Computed values

PBEsol run on C11b MoSi2 (112)[1-10] symmetric tilt GB with Cu on Si sites, solute coverage of 1.22 nm⁻² (remark: not checked against measurements) finished: segregation energy from the same sort of site in bulk MoSi2 (negative if bound) (most stable site) = -0.63 eV